formula	space group	case	theory	result	measured
CaAg2GeCl6	R3, rhombohedral	-	DFT (r2SCAN)	calculated density 3.565 g/cm^3; mean nearest-neighbour (NN) spacing 2.656 angstrom; lattice parameter a 6.879 angstrom; c 18.45 angstrom; mean Ge-site bond distance (CN = 6) 2.679 angstrom	-
RuMoTaV	P4mm, tetragonal	-	DFT (r2SCAN)	calculated density 11.83 g/cm^3; mean nearest-neighbour (NN) spacing 2.663 angstrom; lattice parameter a 3.109 angstrom; c 6.227 angstrom; mean V-site bond distance (CN = 8) 2.660 angstrom	-
Bi2Zn2NaRb	P-3m1, trigonal	-	DFT (r2SCAN)	calculated density 5.874 g/cm^3; mean nearest-neighbour (NN) spacing 2.993 angstrom; lattice parameter a 4.659 angstrom; c 9.883 angstrom; mean Bi-site bond distance (CN = 3) 2.723 angstrom	-
Al3In5P4Sb4	R3m, rhombohedral	-	DFT (r2SCAN)	calculated density 4.668 g/cm^3; mean nearest-neighbour (NN) spacing 2.559 angstrom; lattice parameter a 4.298 angstrom; c 84.46 angstrom; mean P-site bond distance (CN = 4) 2.562 angstrom	-
SrRhAs	P63/mmc	-	DFT (r2SCAN)	calculated density 6.357 g/cm^3; mean nearest-neighbour (NN) spacing 2.719 angstrom; lattice parameter a 4.182 angstrom; c 9.156 angstrom; mean Rh-site bond distance (CN = 3) 2.414 angstrom	-
Pt3STe5	R3, rhombohedral	-	r2SCAN+D3(BJ)	calculated density 9.700 g/cm^3; mean nearest-neighbour (NN) spacing 2.592 angstrom; lattice parameter a 6.851 angstrom; c 15.86 angstrom; average bond length from Te to its 3 closest atoms 2.684 angstrom	-
HfPtS4	P-3m1	-	r2SCAN+D3(BJ)	calculated density 6.778 g/cm^3; mean nearest-neighbour (NN) spacing 2.459 angstrom; lattice parameter a 3.576 angstrom; c 11.10 angstrom; mean Pt-site bond distance (CN = 6) 2.393 angstrom	-
Ga2AlZn3Y3La3	Imm2, orthorhombic	-	DFT (r2SCAN)	calculated density 5.798 g/cm^3; mean nearest-neighbour (NN) spacing 3.162 angstrom; lattice parameter a 5.205 angstrom; b-axis length 15.63 angstrom; c 7.363 angstrom; average bond length from Al to its 8 closest atoms 3.207 angstrom	-
PdIr2Ba	R3m, rhombohedral	-	DFT (r2SCAN)	calculated density 11.21 g/cm^3; mean nearest-neighbour (NN) spacing 2.738 angstrom; lattice parameter a 4.370 angstrom; c 16.89 angstrom; mean Pd-site bond distance (CN = 6) 2.687 angstrom	-
NbTaMg4N6	Cm, monoclinic	-	DFT (r2SCAN)	calculated density 4.785 g/cm^3; mean nearest-neighbour (NN) spacing 1.975 angstrom; lattice parameter a 5.953 angstrom; b-axis length 10.13 angstrom; c 5.240 angstrom; lattice angle β of the conventional cell 90.02 degrees	-
Bi2Ag2Ba2Se5S	Pm, monoclinic	-	hybrid DFT (HSE06)	calculated density 6.426 g/cm^3; mean nearest-neighbour (NN) spacing 2.855 angstrom; lattice parameter a 8.810 angstrom; b-axis length 4.285 angstrom; c 9.443 angstrom; lattice angle β of the conventional cell 104.5 degrees	-
Ru3CoMo4W2	Amm2, orthorhombic	-	DFT (r2SCAN)	calculated density 12.42 g/cm^3; mean nearest-neighbour (NN) spacing 2.610 angstrom; lattice parameter a 4.420 angstrom; b-axis length 4.421 angstrom; c 15.24 angstrom; average bond length from Co to its 14 closest atoms 2.851 angstrom	-
Zn3SSe2	Cmc2_1, orthorhombic	-	DFT (PBEsol)	calculated density 5.026 g/cm^3; mean nearest-neighbour (NN) spacing 2.361 angstrom; lattice parameter a 11.73 angstrom; b-axis length 6.772 angstrom; c 6.421 angstrom; mean Zn-site bond distance (CN = 4) 2.400 angstrom	-
V2TaHfGe2	P4mm, tetragonal	-	DFT (r2SCAN)	calculated density 10.67 g/cm^3; mean nearest-neighbour (NN) spacing 2.606 angstrom; lattice parameter a 3.628 angstrom; c 7.173 angstrom; mean Hf-site bond distance (CN = 5) 2.698 angstrom	-
MgCdBaTe3	Cmcm, orthorhombic	-	DFT (r2SCAN)	calculated density 5.504 g/cm^3; mean nearest-neighbour (NN) spacing 2.948 angstrom; lattice parameter a 4.565 angstrom; b-axis length 15.28 angstrom; c 11.36 angstrom; mean Cd-site bond distance (CN = 6) 3.112 angstrom	-
D03 YMg3	-	-	DFT (r2SCAN)	calculated density 2.748 g/cm^3; mean nearest-neighbour (NN) spacing 3.167 angstrom; lattice parameter a 7.314 angstrom; mean Y-site bond distance (CN = 8) 3.167 angstrom	-
TaB2F8	C2/m, monoclinic	-	r2SCAN+D3(BJ)	calculated density 3.916 g/cm^3; mean nearest-neighbour (NN) spacing 1.456 angstrom; lattice parameter a 11.90 angstrom; b-axis length 4.900 angstrom; c 5.228 angstrom; lattice angle β of the conventional cell 99.40 degrees	-
Ni4Nb	I4/m, tetragonal	-	DFT (r2SCAN)	calculated density 9.260 g/cm^3; mean nearest-neighbour (NN) spacing 2.497 angstrom; lattice parameter a 5.751 angstrom; c 3.553 angstrom; mean Nb-site bond distance (CN = 12) 2.568 angstrom	-
ZnK2RbCsP2	R3m, rhombohedral	-	hybrid DFT (HSE06)	calculated density 2.629 g/cm^3; mean nearest-neighbour (NN) spacing 2.945 angstrom; lattice parameter a 5.772 angstrom; c 27.84 angstrom; mean radius of the first coordination shell around the phosphorus site 2.213 angstrom	-
V2AgCuO6	R3, rhombohedral	-	DFT (r2SCAN)	calculated density 5.667 g/cm^3; mean nearest-neighbour (NN) spacing 1.837 angstrom; lattice parameter a 5.010 angstrom; c 14.94 angstrom; average bond length from Cu to its 6 closest atoms 2.204 angstrom; average bond length from Ag to its 6 closest atoms 2.352 angstrom	-
HgK2SiSSe3	Cm, monoclinic	-	hybrid DFT (HSE06)	calculated density 4.157 g/cm^3; mean nearest-neighbour (NN) spacing 2.518 angstrom; lattice parameter a 7.948 angstrom; b-axis length 8.200 angstrom; c 7.355 angstrom; lattice angle β of the conventional cell 106.3 degrees	-
Ga2CaSr3	P4/mmm, tetragonal	-	DFT (r2SCAN)	calculated density 3.448 g/cm^3; mean nearest-neighbour (NN) spacing 3.430 angstrom; lattice parameter a 3.934 angstrom; c 13.77 angstrom; mean Ga-site bond distance (CN = 8) 3.362 angstrom	-
SnSc2GeO7	Cm, monoclinic	-	hybrid DFT (HSE06)	calculated density 4.446 g/cm^3; mean nearest-neighbour (NN) spacing 1.869 angstrom; lattice parameter a 6.542 angstrom; b-axis length 8.866 angstrom; c 5.181 angstrom; lattice angle β of the conventional cell 102.2 degrees	-
TiRu5	P-62m	-	DFT (r2SCAN)	calculated density 11.06 g/cm^3; mean nearest-neighbour (NN) spacing 2.665 angstrom; lattice parameter a 4.713 angstrom; c 4.317 angstrom; mean Ti-site bond distance (CN = 12) 2.705 angstrom	-
Cu2K2SeS	C2/m, monoclinic	-	hybrid DFT (HSE06)	calculated density 3.749 g/cm^3; mean nearest-neighbour (NN) spacing 2.657 angstrom; lattice parameter a 20.50 angstrom; b-axis length 4.099 angstrom; c 7.111 angstrom; lattice angle β of the conventional cell 110.3 degrees	-
HfTa2Si2C5	P3m1, trigonal	-	DFT (r2SCAN)	calculated density 8.424 g/cm^3; mean nearest-neighbour (NN) spacing 1.997 angstrom; lattice parameter a 3.289 angstrom; c 13.82 angstrom; mean Hf-site bond distance (CN = 4) 2.116 angstrom	-
Pb4Se3S	Cm, monoclinic	-	DFT (PBEsol)	calculated density 6.396 g/cm^3; mean nearest-neighbour (NN) spacing 2.741 angstrom; b-axis length 4.028 angstrom; c 11.58 angstrom; mean radius of the first coordination shell around the lead site 2.874 angstrom	-
NbSi4GeC4	Cm, monoclinic	-	DFT (r2SCAN)	calculated density 4.280 g/cm^3; mean nearest-neighbour (NN) spacing 1.938 angstrom; lattice parameter a 17.25 angstrom; b-axis length 3.119 angstrom; c 4.859 angstrom; lattice angle β of the conventional cell 104.7 degrees	-
Hg2B	P-3m1, trigonal	-	DFT (PBEsol)	calculated density 12.95 g/cm^3; mean nearest-neighbour (NN) spacing 2.563 angstrom; lattice parameter a 3.046 angstrom; c 13.15 angstrom; mean radius of the first coordination shell around the mercury site 3.098 angstrom	-
NaCl-type HfC	-	+0.5% uniaxial strain along [110]	DFT (r2SCAN)	calculated density 12.62 g/cm^3; mean nearest-neighbour (NN) spacing 2.318 angstrom; shortest bond length from Hf to its first coordination sphere 2.318 angstrom; longest Hf–neighbour distance in the first coordination sphere 2.325 angstrom; average lateral strain -0.093 %	unstrained HfC (cubic, Fm-3m): density = 12.3 g/cm³ (293 K)
CsRbMg2Bi2	P4mm	-	hybrid DFT (HSE06)	calculated density 5.034 g/cm^3; mean nearest-neighbour (NN) spacing 3.279 angstrom; average bond length from Cs to its 13 closest atoms 4.143 angstrom; average bond length from Rb to its 13 closest atoms 4.093 angstrom	-
Ca2C4N4Se3S	P1, triclinic	-	hybrid DFT (HSE06)	calculated density 2.814 g/cm^3; mean nearest-neighbour (NN) spacing 1.529 angstrom; lattice parameter a 6.139 angstrom; b-axis length 6.157 angstrom; c 7.908 angstrom; mean S NN distance 1.620 angstrom	-